Simulation summary

the reaction Ru(EtCp)(dmpd)* → Ru(EtCp)* + dmpd* on Ru(0001) precovered with 7.5 NH per nm², 1.59 nm² cell, dmpd: 2,4-dimethylpentadienyl / harmonic transition-state theory on optB88-vdW//rev-vdW-DF2 (remark: the same calculation in rev-vdW-DF2 missed its lab check on clean surfaces' barriers; the layer has a lower arrangement that the search missed; DFT didn't follow the whole path; may be too fast, as any rise to the separated fragments isn't counted) / log10 of the forward rate constant in s⁻¹ (200 °C) -6.1 / log10 of the forward rate constant in s⁻¹ (300 °C) -2.9 / log10 of the forward rate constant in s⁻¹ (400 °C) -0.7 / log10 of the reaction probability per collision from the gas (300 °C, if the layer doesn't block it) -11.7